Calculated properties

Ba₃B₂S₆ (space group C2/c), absolute temperature 300 K; r²SCAN+rVV10; lattice heat conductivity 1.7 W/(m·K); phonon thermal conductivity of the isotopically pure crystal 1.8 W/(m·K); lattice thermal conductivity including grain-boundary scattering (100 nm grains) 1.3 W/(m·K); phonon thermal diffusivity D_ph 1.3 mm²/s; isochoric heat capacity per unit volume 1.33 MJ/(m³ K); anharmonic phonon linewidth as a percentage of phonon frequency (weighted by heat capacity) 2.2
Mn₃TeO₆ (manganese orthotellurate) (space group R3̄), absolute temperature 600 K; r²SCAN+U; a-axis phonon thermal conductivity κ_ph 2.1 W/(m·K); b-axis lattice thermal conductivity 2.1 W/(m·K); LTC along the c-axis 2.0 W/(m·K)
CrBa₂N₃ (space group P1̄), absolute temperature 600 K; DFT-r2SCAN; a-axis phonon thermal conductivity κ_ph 1.3 W/(m·K); b-axis lattice thermal conductivity 1.6 W/(m·K); LTC along the c-axis 1.7 W/(m·K)
Ba5(AsO4)3Cl (space group P63/m), at 300 K; DFT-r2SCAN; a-axis phonon thermal conductivity κ_ph 0.98 W/(m·K); b-axis lattice thermal conductivity 0.98 W/(m·K); LTC along the c-axis 1.2 W/(m·K)
AgZnIrF6 (space group P-31c), at 300 K; DFT-r2SCAN; a-axis phonon thermal conductivity κ_ph 1.9 W/(m·K); b-axis lattice thermal conductivity 1.9 W/(m·K); LTC along the c-axis 0.86 W/(m·K)
YLiSiO₄ (space group P2₁/c), absolute temperature 300 K; DFT-r2SCAN; a-axis phonon thermal conductivity κ_ph 8.0 W/(m·K); b-axis lattice thermal conductivity 6.9 W/(m·K); LTC along the c-axis 5.9 W/(m·K)
MgTi2O5 (space group C2/c), at 600 K; DFT-r2SCAN; a-axis phonon thermal conductivity κ_ph 3.9 W/(m·K); b-axis lattice thermal conductivity 3.6 W/(m·K); LTC along the c-axis 4.5 W/(m·K)
Mg2GeSe4 (space group I-42m), at 300 K; r²SCAN+rVV10; lattice heat conductivity 4.0 W/(m·K); phonon thermal conductivity of the isotopically pure crystal 4.1 W/(m·K); lattice thermal conductivity including grain-boundary scattering (100 nm grains) 2.7 W/(m·K); phonon thermal diffusivity D_ph 2.8 mm²/s; isochoric heat capacity per unit volume 1.42 MJ/(m³ K); anharmonic phonon linewidth as a percentage of phonon frequency (weighted by heat capacity) 1.2